Calculations on Al on Hf's site next to Ti on Hf's site in HfZrO4 in Pc (polar orthorhombic phase, Hf and Zr in alternate (001) planes, charge -1, atom: Ti with 7 O at 1.88 to 2.60 Å, part of the defect) with HSE06 ΔSCF on r²SCAN geometries (remark: such values missed their lab check, which had only other elements) yield a core-level Ti 2p binding-energy shift (relative to Ti on Hf's site at charge 0) of -0.40 eV.

Calculations on the N$_{\mathrm{i}}$–Ti$_{\mathrm{Si}}$ pair in 4H-SiC in P6$_3$mc, #186 (4H polytype, charge -1, on the Si site with 4 C at 1.88 to 1.89 Å and the C site with 4 Si at 1.88 to 1.90 Å, atom: Ti with 1 N at 1.83 Å and 4 C at 2.03 to 2.10 Å, part of the defect) with PBEsol ΔSCF on r²SCAN geometries (remark: such values missed their lab check, which had only other elements) yield a core-level Ti 2p binding-energy shift (relative to Ti on Si's site at charge 0) of -1.31 eV.

Calculations on the Ti$_{\mathrm{Mo}}$–O$_{\mathrm{S}}$ pair in 2H-MoS$_2$ (2H polytype, at the measured lattice, charge -2, atom: Ti with 1 O at 2.02 Å and 5 S at 2.41 to 2.42 Å, part of the defect) with PBEsol ΔSCF on r²SCAN geometries (remark: such values missed their lab check, which had only other elements) yield a core-level Ti 2p binding-energy shift (relative to Ti on Mo's site at charge -2) of 0.20 eV.

Calculations on a Ti atom (bonded to 4 N at 2.07 to 2.15 Å and 1 O at 2.14 Å; bonded to the added N; in the electrode's outer plane that the polarization points towards) at interstitial N (1.4 Å outside the electrode's outer plane that the polarization points towards) in a stack of TiN(111)/orthorhombic Hf$_{0.5}$Zr$_{0.5}$O$_2$/TiN(111) stack with PBEsol ΔSCF on r²SCAN geometries (remark: atoms' shifts narrowly missed their lab check; one small model of the interface; the stack's own moments are left out) yield a core-level Ti 2p binding-energy shift (relative to the same atom without the defect) of 0.26 eV, an initial-state part of the Ti 2p shift (relative to the same atom without the defect) of 0.22 eV and a final-state (screening) part of the Ti 2p shift (relative to the same atom without the defect) of 0.04 eV.

Calculations on a Ti atom (bonded to 6 N at 1.84 to 2.40 Å; bonded to the added N; 0.3 Å outside the electrode's outer plane) at N on O's site (2.1 Å into the monoclinic HfO2(010) from the electrode's outer plane) in a stack of TiN(001)/m-HfO$_2$(010)/TiN(001) (+3.7 O/nm²) with r²SCAN ΔSCF (remark: atoms' shifts narrowly missed their lab check; one small model of the interface) yield a core-level Ti 2p binding-energy shift (relative to the same atom without the defect) of 0.09 eV.

With r²SCAN ΔSCF, we obtain for the Ti$_{\mathrm{Hf}}$–Sn$_{\mathrm{Hf}}$ pair in monoclinic HfO$_2$ (charge 0, atom: Ti with 7 O at 1.90 to 2.31 Å, part of the defect) (remark: such values missed their lab check, which had only other elements) a core-level Ti 2p binding-energy shift (relative to Ti on Hf's site at charge 0) of -0.03 eV, an initial-state part of the Ti 2p shift (relative to Ti on Hf's site at charge 0) of -0.03 eV and a final-state (screening) part of the Ti 2p shift (relative to Ti on Hf's site at charge 0) of 0.00 eV.

Calculations on Ti on Al's site next to Y on Al's site in wurtzite AlN in P63mc (charge +1, atom: Ti with 4 N at 1.88 to 1.96 Å, part of the defect) with r²SCAN ΔSCF (remark: such values missed their lab check, which had only other elements) yield a core-level Ti 2p binding-energy shift (relative to Ti on Al's site at charge +1) of -0.18 eV, an initial-state part of the Ti 2p shift (relative to Ti on Al's site at charge +1) of -0.17 eV and a final-state (screening) part of the Ti 2p shift (relative to Ti on Al's site at charge +1) of -0.01 eV.

With r²SCAN ΔSCF, we obtain for a Ti atom (bonded to 5 N at 1.99 to 2.16 Å and 1 F at 2.25 Å; bonded to the added F; in the electrode's outer plane against the amorphous HfO2) at F on O's site (2.1 Å into the amorphous HfO2 from the electrode's outer plane) in a stack of a-HfO$_2$/a-SiO$_2$ between TiN(001) electrodes with 1.7 extra O atoms per nm² (remark: atoms' shifts narrowly missed their lab check; one small model of the interface; the stack has a lower, rebuilt form) a core-level Ti 2p binding-energy shift (relative to the same atom without the defect) of -0.27 eV.